Simulation summary

Formula & Case & Method & Remark & Result \\
\hline
hydroxylated α-Al2O3(0001), with 15.3 bridging OH per nm² & Si atom (bonded to 2 Cl, and to O of the surface) of intact adsorbed SiCl2, coverage 0.73 per nm² & r2SCAN+rVV10 & - & minimum bond distance r_min(Si–Cl) 2.17 Å; largest bonded Si–Cl distance 2.18 Å; Si–O(surf) bond length 1.80 Å; height h above the top non-H atom of the adsorbate-free slab 2.0 Å \\
amorphous InGaZnO4 with 6.9 OH per nm² & Si atom (in Cl5Si2; bonded to 3 Cl and Si) of the adsorbed product of the step O-H* + Si2Cl6 → O-Si(SiCl3)Cl2* + HCl (SiCl3 = trichlorosilyl), coverage 0.86 per nm² & r2SCAN+rVV10 & one small patch, and a learned potential made the glass; the surface is metastable, as it has a lower form; the product may have lower forms & minimum bond distance r_min(Si–Cl) 2.04 Å; largest bonded Si–Cl distance 2.05 Å; internuclear distance of the silicon-silicon bond 2.35 Å; height h above the top non-H atom of the adsorbate-free slab 2.1 Å \\
α-cristobalite SiO2(101) with 4.9 Q³ silanols/nm² & Si atom (in Cl4HOSi2; bonded to 3 Cl and Si) of the adsorbed product of the step O-Si(SiCl3)Cl2* + H2O → O-Si(SiCl3)Cl(OH)* + HCl (earlier: Si2Cl6 binds at O-H and loses Cl as HCl; SiCl3 = trichlorosilyl), coverage 0.61 per nm² & r2SCAN+rVV10 & the product may have lower forms & minimum bond distance r_min(Si–Cl) 2.03 Å; largest bonded Si–Cl distance 2.06 Å; internuclear distance of the silicon-silicon bond 2.33 Å; height h above the top non-H atom of the adsorbate-free slab 2.9 Å \\
bare Co(0001) & Si atom (in Cl2Si; bonded to 2 Cl, and to 3 Co of the surface) of reacted SiHCl3 (split into Cl2Si (on Co), H (on Co) and Cl (on Co)), coverage 1.19 per nm² & r2SCAN+rVV10 & other products may be lower & minimum bond distance r_min(Si–Cl) 2.05 Å; largest bonded Si–Cl distance 2.17 Å; closest Si–Co contact distance to the surface 2.19 Å; longest Si–Co bond length to the surface 2.52 Å; height h above the top non-H atom of the adsorbate-free slab 1.8 Å \\
bare, unpassivated (110) GaAs & Si atom (in Cl3Si; bonded to 3 Cl, and to As of the surface) of reacted SiCl4 (split into Cl3Si (on As) and Cl (on Ga)), coverage 0.74 per nm² & r2SCAN+rVV10 & other products may be lower & minimum bond distance r_min(Si–Cl) 2.02 Å; largest bonded Si–Cl distance 2.07 Å; Si–As(surf) bond length 2.32 Å; height h above the top non-H atom of the adsorbate-free slab 1.5 Å \\
MgO(111) (hydroxylated, bridging OH: 13.1 nm⁻²) & Si atom (bonded to 4 Cl, and to O of the surface) of intact adsorbed SiCl4, coverage 1.09 per nm² & r2SCAN+rVV10 & a bond of the surface opens & minimum bond distance r_min(Si–Cl) 2.10 Å; largest bonded Si–Cl distance 2.29 Å; Si–O(surf) bond length 1.68 Å; height h above the top non-H atom of the adsorbate-free slab 2.5 Å \\
Ru(0001) with a quarter monolayer of atomic oxygen adsorbed at hcp hollows in a (2×2) arrangement & Si atom (in Cl4Si2; bonded to 2 Cl and Si, and to O of the surface) of reacted Si2Cl6 (split into Cl4Si2 (on O and Ru) and 2 × Cl (on Ru)), coverage 0.99 per nm² & r2SCAN+rVV10 & other products may be lower & minimum bond distance r_min(Si–Cl) 2.04 Å; largest bonded Si–Cl distance 2.13 Å; internuclear distance of the silicon-silicon bond 2.35 Å; Si–O(surf) bond length 1.62 Å; height h above the top non-H atom of the adsorbate-free slab 1.6 Å \\
Si(100)-(2×1), with one H on each dimer atom & Si atom (in Cl5Si2; bonded to 3 Cl and Si) of the adsorbed product of the step Si-H* + Si2Cl6 → Si-Si(SiCl3)Cl2* + HCl (SiCl3 = trichlorosilyl), coverage 0.85 per nm² & r2SCAN+rVV10 & the product may have lower forms & minimum bond distance r_min(Si–Cl) 2.03 Å; largest bonded Si–Cl distance 2.04 Å; internuclear distance of the silicon-silicon bond 2.33 Å; height h above the top non-H atom of the adsorbate-free slab 3.9 Å \\
clean Ir(111) & Si atom (in Cl2Si; bonded to 2 Cl, and to 3 Ir of the surface) of reacted SiHCl3 (split into Cl2Si (on Ir), H (on Ir) and Cl (on Ir)), coverage 0.98 per nm² & r2SCAN+rVV10 & other products may be lower & minimum bond distance r_min(Si–Cl) 2.04 Å; largest bonded Si–Cl distance 2.14 Å; closest Si–Ir contact distance to the surface 2.27 Å; longest Si–Ir bond length to the surface 2.89 Å; height h above the top non-H atom of the adsorbate-free slab 1.9 Å \\
bare (0001) face of beta-Si3N4 & Si atom (bonded to 4 Cl, and to N of the surface) of intact adsorbed SiCl4, coverage 0.67 per nm² & r2SCAN+rVV10 & the surface is metastable, as it has a lower form; at best metastable, as a reacted form is lower & minimum bond distance r_min(Si–Cl) 2.09 Å; largest bonded Si–Cl distance 2.28 Å; Si–N(surf) bond length 1.72 Å; height h above the top non-H atom of the adsorbate-free slab 1.5 Å \\
F/AlN(0001) at θ = 0.75 F per surface Al & Si atom (in Cl3Si; bonded to 3 Cl, and to F of the surface) of reacted SiCl4 (split into Cl3Si (on F) and Cl (on Al)), coverage 1.00 per nm² & r2SCAN+rVV10 & the slab has an unscreened polarization field; other products may be lower & minimum bond distance r_min(Si–Cl) 1.98 Å; largest bonded Si–Cl distance 2.04 Å; Si–F(surf) bond length 1.66 Å; height h above the top non-H atom of the adsorbate-free slab 1.5 Å \\
bare, unpassivated (100) TiN & Si atom (bonded to 3 Cl, and to Ti of the surface) of intact adsorbed Si2Cl6, coverage 0.86 per nm² & r2SCAN+rVV10 & partly dissociated, with a bond stretched by over 18% & minimum bond distance r_min(Si–Cl) 2.06 Å; largest bonded Si–Cl distance 2.24 Å; Si–Ti(surf) bond length 2.70 Å; height h above the top non-H atom of the adsorbate-free slab 2.5 Å \\